First-principles data

When Ag6Si2O7 in C2/m is calculated with r2SCAN+rVV10 (remark: doubtful: it includes the strain energy of another functional's geometry), the formation energy per atom is -1.30 eV atom⁻¹. We ran LAK on monoclinic Hf2Al2C3 in C2/m (remark: doubtful: it includes the strain energy of another functional's geometry) and found that its formation energy per atom is -0.46 eV atom⁻¹. When V5IrSi2 in P-4m2 is calculated with PET-OMat-S (machine-learned potential), the formation energy per atom is -0.57 eV atom⁻¹. When Hf3Ta2WN6 in P3m1 is calculated with DFT (PBEsol), the formation energy per atom is -1.39 eV atom⁻¹.